First-principles data

compound  space group  system  functional  calculated band gap [eV]  experiment
TiRuRh2  P4/mmm  -  HSE  0.00  -
AlW3  P4/mmm  -  HISS  0.00  -
YNi2Al  P4/mmm  -  r2SCAN+rVV10  0.00  -
Ca$_4$Pt  #221  keeping the Ca$_4$Ni lattice  HSE  0.00  -
beta-MoGe2  I4/mmm  -1.6% uniaxial strain along [001]  OFR2  0.00  unstrained MoGe2 (phase not stated): band gap = 0 eV (metallic, no gap)
Ga2Al3N3P2  R3m  at 2.5 GPa  WC  0.00  -
Ga$_5$P$_3$Sb$_2$  #119  -  HSE  1.04  -
YMg$_2$Si$_2$  #12  -  HSE03  0.00  -